| formula | space group | theory | density [g/cm^3] | energy relative to competing phases [meV per atom] | cohesion energy [eV atom⁻¹] |
|---|---|---|---|---|---|
| Ti₂OTe₂ | I4/mmm, no. 139 | DFT-r2SCAN | 5.19 | -40 | 5.02 |